[one-shot HSE06 on r2SCAN+rVV10 orbitals and geometries] free-standing (011) slab of polar orthorhombic (Pca21) Hf0.5Zr0.5O2 with 4 cation layers, polar axis along c, alternating Hf and Zr planes, 3 H2O adsorbed on each surface and 1 H⁺ transferred from the positive to the negative surface per 37 Å² cell (remark: not checked against measurements): surface formation energy (mean of both faces, relative to the crystal and free H2O at 0 K) = -0.1 J/m², energy measured from the monoclinic (P21/c) bulk and a reservoir of free H2O at 0 K = 17.4 meV per cation